Computed values

1. AuMg (B₂) for Mg richness = 0.3: VASP (PBEsol) share of the leading facets 98.4 %
2. AgZn (B2) at Zn richness 0.8: VASP (PBEsol) share of the leading facets 81.7 %, mean work function 4.58 eV, spread of the work function 127 meV, mean surface stress 2.16 N/m
3. AuGa₂ (C₁) for Ga richness = 0.2: our DFT code (PBE, five facets) share of the leading facets 70.9 %
4. IrSn2 (C1) at Sn richness 0: our DFT code (PBE, five facets) share of the leading facets 74.6 %